Simulation summary

Formula & System & Theory & Remark & Infrared band strength per cell for out-of-plane polarisation [km/mol] \\
\hline
α-cristobalite SiO₂(101) surface with 4.9 single silanol groups per nm² & band of the rock of CH3 bonded to O (2 modes per cell) at the reacting site after the step O-HfCl3* + MeOH → O-HfCl2(OMe)* + HCl (earlier: HfCl4 binds at O-H and loses Cl as HCl), A_cell = 1.6 nm² & rev-vdW-DF2 & not checked against measurements; the product may have lower forms & 1.8 \\